{"formula": "CdSc3N", "sg": "Pm-3m, No. 221", "xc": "DFT-r2SCAN", "ρ [g cm⁻³]": 4.909, "mean nearest-neighbor separation [angstrom]": 2.412, "lattice parameter a [angstrom]": 4.454, "average Cd-site bond length (12 nearest neighbors) [angstrom]": 3.150}
{"formula": "CsBaBr3", "sg": "I4/mcm, No. 140", "xc": "DFT-HSE06", "ρ [g cm⁻³]": 3.618, "mean nearest-neighbor separation [angstrom]": 3.303, "lattice parameter a [angstrom]": 8.583, "unit-cell edge length c [angstrom]": 12.71, "average Ba-site bond length (6 nearest neighbors) [angstrom]": 3.186, "experimental value": "CsBaBr3 (phase not stated): density 3.8 g/cm³ (single crystal, Eu-doped)"}
{"formula": "NaDyS2", "sg": "R-3m, No. 166", "case": "biaxially strained by +2% in the (11-20) plane", "xc": "DFT-PBEsol", "ρ [g cm⁻³]": 4.572, "mean nearest-neighbor separation [angstrom]": 2.771, "minimum distance from Dy to its nearest neighbors [angstrom]": 2.720, "longest center-to-vertex distance in the Dy coordination polyhedron [angstrom]": 2.746}
{"formula": "Fe3Al2Sn", "sg": "P-3m1, No. 164", "xc": "DFT-PBEsol", "ρ [g cm⁻³]": 7.527, "mean nearest-neighbor separation [angstrom]": 2.470, "lattice parameter a [angstrom]": 4.128, "unit-cell edge length c [angstrom]": 5.086, "average Sn-site bond length (8 nearest neighbors) [angstrom]": 2.540}
{"formula": "TiCuAl6", "sg": "Fm-3m, No. 225", "xc": "DFT-r2SCAN", "ρ [g cm⁻³]": 3.753, "mean nearest-neighbor separation [angstrom]": 2.775, "lattice parameter a [angstrom]": 7.850, "average Ti-site bond length (12 nearest neighbors) [angstrom]": 2.775}
{"formula": "MgSiSe3", "sg": "R-3, No. 148", "xc": "DFT-r2SCAN", "ρ [g cm⁻³]": 4.516, "mean nearest-neighbor separation [angstrom]": 2.502, "lattice parameter a [angstrom]": 6.399, "unit-cell edge length c [angstrom]": 18.00, "average distance from Si to its 6 nearest neighbors [angstrom]": 2.470}
{"formula": "Rb4Al3GaSi2Ge2", "sg": "Imm2, No. 44", "xc": "DFT-r2SCAN", "ρ [g cm⁻³]": 3.153, "mean nearest-neighbor separation [angstrom]": 2.901, "lattice parameter a [angstrom]": 4.260, "unit-cell edge length b [angstrom]": 23.27, "unit-cell edge length c [angstrom]": 7.373, "average distance from Ga to its 3 nearest neighbors [angstrom]": 2.455}
{"formula": "BaSrCo2Ga2Sn4", "sg": "Amm2, No. 38", "xc": "DFT-r2SCAN", "ρ [g cm⁻³]": 6.839, "mean nearest-neighbor separation [angstrom]": 2.613, "lattice parameter a [angstrom]": 6.590, "unit-cell edge length b [angstrom]": 6.585, "unit-cell edge length c [angstrom]": 10.71, "average Co-site bond length (5 nearest neighbors) [angstrom]": 2.500}